Computed values

| formula | system | method | remark | BE(O 1s) relative to E_vac of the surface prior to adsorption (single-line experimental calibration) [eV] | ΔEB(O 1s) relative to the substrate line [eV] |
|---|---|---|---|---|---|
| hydroxylated m-HfO2(001) slab with 7.6 bridge-bonded OH per nm² of surface | surface O atom (bonded to H and 2 Hf, and to Ta of the adsorbate; 0.1 Å above the adsorbate-free surface's top heavy atom) beside the adsorbed product of the step O-H* + Ta(NtBu)(NEt2)3 → O-Ta(NtBu)(NEt2)2* + HNEt2, surface coverage 0.95 nm⁻² | PBEsol ΔSCF on r2SCAN+rVV10 geometries | its lab check passed, but had no case like this; the product may have lower forms | 537.24 | 1.84 |
| α-cristobalite SiO2(101) with 4.9 single silanols per nm² | surface O atom (bonded to Si, and to Sb of the adsorbate; 0.3 Å below the adsorbate-free surface's top heavy atom) beside the adsorbed product of the step O-SbCl2* + Te(SiMe3)2 → O-SbCl(Te(SiMe3))* + SiMe3Cl (earlier: SbCl3 binds at O-H and loses Cl as HCl), coverage 0.61 per nm² | PBEsol ΔSCF on r2SCAN+rVV10 geometries | its lab check passed, but had no case like this; the product may have lower forms; less sure, as electrons probably drifted into a level that the hole pulls down | 536.71 | -1.23 |